Compound; Space group; Functional; Result
Sn2Ag2Ba3; C2/m; r2SCAN; K0 31 GPa
La2TeF4; R-3m; r2SCAN shifted to the HSE06 gap; "direct absorption onset at α = 1 μm⁻¹ 3.22 eV; calculated E_onset − Eg 0.00 eV; direct absorption onset at α = 10 μm⁻¹ 3.50 eV; 589 nm absorption coefficient due to k-conserving transitions 0.00 per μm; limiting efficiency of a 0.5-micrometre-thick solar cell based on the direct absorption spectrum 2.7 %"
CeLaH2Cl4; P-6m2; r2SCAN+rVV10; total magnetic moment per atom 0.00 μB/atom
La2AuInTe5; Cmc21; r2SCAN+rVV10 shifted to the HSE06 gap; "calculated E_onset − Eg 0.16 eV; direct absorption onset at α = 10 μm⁻¹ 1.66 eV; 589 nm absorption coefficient due to k-conserving transitions 23 per μm; limiting efficiency of a 0.5-micrometre-thick solar cell based on the direct absorption spectrum 22.8 %"
Pa2Cs2S5; Cmce; r2SCAN+rVV10; "energy above hull (E_hull) 0.0 meV/atom; cohesive energy 5.26 eV per atom; mass density 6.00 g/cm³; formation energy with SOC -1.860 eV per atom"
ScCaS2F; P4/nmm; r2SCAN; volume 18.5 A^3/atom
Yb2GeSe4; P21/m; r2SCAN+rVV10; "electric field gradient (EFG) Vzz at germanium nuclei -1.91 ×10²¹ V/m²; quadrupole asymmetry parameter for germanium 0.26; abs(CQ) for Ge 9.03 MHz; highest pure quadrupole resonance frequency of germanium 1.50 MHz"
Zn4PtIr2; Cmmm; r2SCAN; "ωp 4.73 eV; RMS Fermi velocity 5.90 ×10⁵ m/s; figure of merit ρ0λ 14.2 ×10⁻¹⁶ Ω m²; minimum plasma energy ħω_p 3.61 eV; highest plasma frequency ωp in any direction 5.27 eV; product of resistivity and electron mean free path along the most favourable axis 11.9 ×10⁻¹⁶ Ω m²"
C13H15NOS2; P21; r2SCAN+rVV10; volume 9.6 A^3/atom
ScCu9Ga2; R-3m; r2SCAN; "interband imaginary permittivity ε″ at 3 eV 10; interband imaginary permittivity ε″ at 5 eV 6.3"
LaNiB4; I4/mmm; r2SCAN; "occupation n_5d per La atom 2.0; lanthanum 5d band centre (filled states only, Fermi level at zero) -3.90 eV; occupation n_4f per La atom 0.2; lanthanum 4f band centre (filled states only, Fermi level at zero) -2.52 eV; occupation n_3d per Ni atom 8.6; nickel 3d band centre (filled states only, Fermi level at zero) -2.55 eV"
K2MgPb; Cmcm; r2SCAN; "energy above hull (E_hull) 0.0 meV/atom; cohesive energy 1.80 eV per atom; mass density 3.22 g/cm³; formation energy with SOC -0.260 eV per atom"
Y2NiZn3; Pmm2; r2SCAN; "occupation n_4d per Y atom 2.5; yttrium 4d band centre (filled states only, Fermi level at zero) -2.03 eV; occupation n_3d per Ni atom 8.9; nickel 3d band centre (filled states only, Fermi level at zero) -1.71 eV; occupation n_3d per Zn atom 9.9; zinc 3d band centre (filled states only, Fermi level at zero) -7.32 eV"
ordered CaIn0.5Al0.5; Amm2; r2SCAN; "L* value 81; a* (CIELAB colour) 2; CIELAB b* 2; CIELAB chroma C* 3"
Cu2BiO4; Fddd; r2SCAN+U; "NN Cu–O separation 1.94 Å; NN Bi–O separation 2.23 Å"
Al4RhRu3; I4/mmm; r2SCAN; "occupation n_4d per Ru atom 7.6; ruthenium 4d band centre (filled states only, Fermi level at zero) -2.10 eV; occupation n_4d per Rh atom 8.5; rhodium 4d band centre (filled states only, Fermi level at zero) -2.74 eV; occupation n_3p per Al atom 2.0; aluminum 3p band centre (filled states only, Fermi level at zero) -3.77 eV"
Mn8WNb3; P3m1; r2SCAN; DOS(EF) 0.66 per eV per atom
YbOBr; P4/nmm; r2SCAN+rVV10; "avg. Bader vol. (Yb) 13.3 Å3; avg. Bader vol. (O) 11.6 Å3; avg. Bader vol. (Br) 33.5 Å3"
Ga7Co2Sc3; P2/m; r2SCAN; "mean Bader charge on scandium atoms 1.55 e; mean Bader charge on cobalt atoms -0.83 e; mean Bader charge on gallium atoms -0.43 e"
TiCu2Zn3; P63/mmc; r2SCAN; "ωp 4.34 eV; RMS Fermi velocity 4.78 ×10⁵ m/s; figure of merit ρ0λ 14.1 ×10⁻¹⁶ Ω m²; minimum plasma energy ħω_p 4.08 eV; highest plasma frequency ωp in any direction 4.82 eV; product of resistivity and electron mean free path along the most favourable axis 11.6 ×10⁻¹⁶ Ω m²"
Ga3Co2Zr; P6/mmm; r2SCAN; "log-log slope of magnetic moment versus volume 6.42; B 149 GPa"
LaYAuSi3; Fmmm; r2SCAN; "reflectance trough wavelength 420 nm; R_min at the reflectivity dip 45 %"
Fe3HfGe2; P63/mmc; r2SCAN; "L* value 78; a* (CIELAB colour) 2; CIELAB b* 6; CIELAB chroma C* 6"
antiperovskite Sr3GeO; Pnma; r2SCAN + SOC; "energy separation between the VBM and the split-off band 0.14 eV; magnitude of the valence-band spin splitting 0.00 meV; k-linear spin-splitting coefficient of the valence band 0.00 eV Å; energy separation of the spin-split conduction bands 0.00 meV; k-linear conduction-band spin-splitting coefficient 0.00 eV Å"